DFT-PBEsol run on La4P3N in Pm-3m, #221 (remark: doubtful: it includes the strain energy of another functional's geometry) finished: energy of mixing from LaN and LaP in the Fm-3m structure = 186.1 meV/atom